Calculated properties

[ωB97M-V/SMD//B3LYP-D4] water-solvated AlF2(H2O)-OAl(OH)2(H2O), before any attack on the bond shown by the dash, its lowest tautomer has a proton moved: Wiberg bond order between the central Al and the leaving O = 0.43, IAO-derived charge of the aluminum center = 1.68 e, intrinsic atomic orbital (IAO) charge of the departing oxygen = -0.90 e, HOMO eigenvalue = -11.103 eV, E_LUMO (possibly a diffuse state) = 0.405 eV
[ωB97M-V/SMD//B3LYP-D4] second transition state in the aqueous cleavage of the Al-O bond of Al(OH)2(H2O)-OAl(OH)2(H2O) (a cluster model of Al2O3) by H2O2 (keeping its O-O bond), 3 further explicit waters, etchant at 1 mol/L, a path on which the metal first binds the new group; at this point: H transfer: Wiberg bond order between the central Al and the leaving O = 0.44, IAO-derived charge of the aluminum center = 1.50 e, intrinsic atomic orbital (IAO) charge of the departing oxygen = -0.91 e
[ωB97M-V/SMD//B3LYP-D4] third transition state in the aqueous cleavage of the Al-O bond of Al(OH)2(H2O)-OSi(OH)3 (a cluster model of a silicate of Al) by NH3, 3 further explicit waters, etchant at 1 mol/L, a path on which the metal first binds the new group; at this point: Al-O breaks: Wiberg bond order between the central Al and the leaving O = 0.10, IAO-derived charge of the aluminum center = 1.53 e, intrinsic atomic orbital (IAO) charge of the departing oxygen = -0.90 e
[ωB97M-V/SMD//B3LYP-D4] aqueous [Al(H2O)5-OH2]³⁺, initial state, bond at the dash not yet attacked (remark: continuum solvation is poor at so high a charge): Wiberg bond order between the central Al and the leaving O = 0.38, IAO-derived charge of the aluminum center = 1.60 e, intrinsic atomic orbital (IAO) charge of the departing oxygen = -0.69 e, HOMO eigenvalue = -13.377 eV, E_LUMO (possibly a diffuse state) = 0.155 eV
[ωB97M-V/SMD//B3LYP-D4] first transition state for Al-O bond cleavage by F⁻ in the Al2O3 cluster model Al(OH)F(H2O)-OAl(OH)2(H2O) in water, 3 further explicit waters, etchant at 1 mol/L, a path on which the metal first binds the new group; at this point: Al-F forms and H transfer: Wiberg bond order between the central Al and the leaving O = 0.43, IAO-derived charge of the aluminum center = 1.53 e, intrinsic atomic orbital (IAO) charge of the departing oxygen = -0.92 e, Wiberg bond order (WBO) of the forming aluminum–fluorine bond = 0.16
[ωB97M-V/SMD//B3LYP-D4] first transition state in the aqueous cleavage of the Al-O bond of Al(OH)2(H2O)-OSi(OH)3 (a cluster model of a silicate of Al) by F⁻, 3 further explicit waters, etchant at 1 mol/L, a path on which the metal first binds the new group; at this point: Al-F forms: Wiberg bond order between the central Al and the leaving O = 0.57, IAO-derived charge of the aluminum center = 1.50 e, intrinsic atomic orbital (IAO) charge of the departing oxygen = -1.08 e, Wiberg bond order (WBO) of the forming aluminum–fluorine bond = 0.11
[ωB97M-V/SMD//B3LYP-D4] transition state in the aqueous cleavage of the Al-O bond of AlF2(H2O)-OAl(OH)2(H2O) (a cluster model of Al2O3) by acid hydrolysis with H3O⁺, 3 further explicit waters, etchant at 1 mol/L, hydrolysis; at this point: Al-O breaks: Wiberg bond order between the central Al and the leaving O = 0.09, IAO-derived charge of the aluminum center = 1.58 e, intrinsic atomic orbital (IAO) charge of the departing oxygen = -0.90 e
[ωB97M-V/SMD//B3LYP-D4] first transition state in the aqueous cleavage of the Al-O bond of [Al(OH)3-OSi(OH)3]⁻ (a cluster model of a silicate of Al) by HCl, 3 further explicit waters, etchant at 1 mol/L, its parts already together, a path on which the metal first binds the new group; at this point: Al-Cl forms and H transfer: Wiberg bond order between the central Al and the leaving O = 0.38, IAO-derived charge of the aluminum center = 1.38 e, intrinsic atomic orbital (IAO) charge of the departing oxygen = -0.97 e, Wiberg bond order (WBO) of the forming aluminum–chlorine bond = 0.42
[ωB97M-V/SMD//B3LYP-D4] the third intermediate in the aqueous cleavage of the Al-O bond of Al(OH)2(H2O)-OSi(OH)3 (a cluster model of a silicate of Al) by oxalic acid, 3 further explicit waters, etchant at 1 mol/L, a path on which the metal first binds the new group; at this point: with the bond whole and a new group other than water on the metal: Wiberg bond order between the central Al and the leaving O = 0.33, IAO-derived charge of the aluminum center = 1.46 e, intrinsic atomic orbital (IAO) charge of the departing oxygen = -0.87 e
[ωB97M-V/SMD//B3LYP-D4] second saddle point on the path by which F⁻ cleaves the Al–O bond of the Al2O3 model compound AlF2(H2O)-OAl(OH)2(H2O) in water, 3 further explicit waters, etchant at 1 mol/L, a path on which the metal first binds the new group; at this point: Al-O breaks: Wiberg bond order between the central Al and the leaving O = 0.08, IAO-derived charge of the aluminum center = 1.56 e, intrinsic atomic orbital (IAO) charge of the departing oxygen = -0.92 e
[ωB97M-V/SMD//B3LYP-D4] third intermediate in the aqueous cleavage of the Al-O bond of Al(OH)2(H2O)-OSi(OH)3 (a cluster model of a silicate of Al) by H2O2 (keeping its O-O bond), 3 further explicit waters, etchant at 1 mol/L, a path on which the metal first binds the new group; at this point: with the bond whole and a new group other than water on the metal: Wiberg bond order between the central Al and the leaving O = 0.33, IAO-derived charge of the aluminum center = 1.49 e, intrinsic atomic orbital (IAO) charge of the departing oxygen = -0.87 e
[ωB97M-V/SMD//B3LYP-D4] the second transition state in the aqueous cleavage of the Al-O bond of Al(OH)2(H2O)-OSi(OH)3 (a cluster model of a silicate of Al) by Cl⁻, 3 further explicit waters, etchant at 1 mol/L, a path on which the metal first binds the new group; at this point: Al-O breaks: Wiberg bond order between the central Al and the leaving O = 0.19, IAO-derived charge of the aluminum center = 1.34 e, intrinsic atomic orbital (IAO) charge of the departing oxygen = -0.87 e